Formula, System, Functional, Remark, Result
carbon substituting for oxygen together with added hydrogen near the amorphous HfO2/amorphous InGa3Zn2O8 interface, distance from interface 2 into the amorphous InGa3Zn2O8: 6.8 Å, HISS, one site in one model; shallow levels aren't counted; the passivant doesn't stay bonded at the defect; includes a wider rearrangement of the stack, stable charge with the Fermi level at the VBM of amorphous InGa3Zn2O8 7 e; stable charge with the Fermi level at the CBM of amorphous InGa3Zn2O8 -1 e
oxygen-vacancy–nitrogen complex near the interface of an amorphous Al2O3 film on amorphous InGa3Zn2O8, distance from interface 2 into the amorphous Al2O3: 0.4 Å, HISS, one site in one model; shallow levels aren't counted; the defect moves or rebonds away from this site; includes a wider rearrangement of the stack; a more oxidized form may be more stable, stable charge with the Fermi level at the VBM of amorphous InGa3Zn2O8 5 e